{"compound": "BaSb2Se2S2", "space_group": "P-1", "method": "r²SCAN", "remark": "without LO-TO splitting", "highest-frequency Γ mode without LO–TO splitting [cm^-1]": 384}
{"compound": "TaO2F", "space_group": "P4/mmm", "method": "r2SCAN+rVV10", "remark": "without LO-TO splitting", "highest-frequency Γ mode without LO–TO splitting [cm^-1]": 539}
{"compound": "Ba2SrSc2O6", "space_group": "I4/mmm", "method": "r²SCAN", "remark": "without LO-TO splitting", "highest-frequency Γ mode without LO–TO splitting [cm^-1]": 619}
{"compound": "BaZrN2", "space_group": "P4/nmm", "method": "r²SCAN", "remark": "without LO-TO splitting", "highest-frequency Γ mode without LO–TO splitting [cm^-1]": 713}
{"compound": "Na2ZrTeO6", "space_group": "R-3", "method": "r²SCAN", "remark": "without LO-TO splitting", "highest-frequency Γ mode without LO–TO splitting [cm^-1]": 855}
{"compound": "Hf(CN2)2", "space_group": "Pn-3m", "method": "r2SCAN+rVV10", "remark": "without LO-TO splitting", "highest-frequency Γ mode without LO–TO splitting [cm^-1]": 2298}
{"compound": "KNaSe2S", "space_group": "P21", "method": "r2SCAN+rVV10", "remark": "without LO-TO splitting", "highest-frequency Γ mode without LO–TO splitting [cm^-1]": 357}
{"compound": "Cs2TlGaF6", "space_group": "Fm-3m", "method": "r²SCAN", "remark": "without LO-TO splitting", "highest-frequency Γ mode without LO–TO splitting [cm^-1]": 525}
{"compound": "Ba2O(O2)", "space_group": "P4mm", "method": "r²SCAN", "remark": "without LO-TO splitting", "highest-frequency Γ mode without LO–TO splitting [cm^-1]": 922}
{"compound": "SiP2O7", "space_group": "P21/c", "method": "r²SCAN", "remark": "without LO-TO splitting", "highest-frequency Γ mode without LO–TO splitting [cm^-1]": 1294, "observed": "SiP2O7 (cubic, Pa-3): highest zone-centre phonon 1234 cm⁻¹ (polycrystal, Ag mode, Raman spectroscopy)"}
{"compound": "rubidium tungstate", "space_group": "Fddd", "method": "r²SCAN", "remark": "without LO-TO splitting", "highest-frequency Γ mode without LO–TO splitting [cm^-1]": 937}
{"compound": "RhAsS", "space_group": "P2_13", "method": "r²SCAN", "remark": "without LO-TO splitting", "highest-frequency Γ mode without LO–TO splitting [cm^-1]": 383}